SiO2/Si(001) (model 3), Si dangling bond (backed by three Si, a centre of the Pb family) with added CH3 near the interface, z = 0.9 Å into Si, with z = 0 at interface 1 by r2SCAN meta-GGA (remark: one site in one model; the site was built around H, so may be tight; a lower structure may be missing; its depth differs with its charge; not checked against measurements) → binding energy of CH3 at the defect relative to a free CH3 radical (positive if bound), same charge 0 before and after 2.94 eV, CH3 removal energy to a free CH3 radical with EF at the silicon valence-band maximum 2.94 eV, CH3 binding energy vs. the free radical, positive when bound, EF at Si mid-gap 2.94 eV, binding energy relative to an isolated CH3 radical (positive if bound), EF at the Si conduction-band minimum 2.77 eV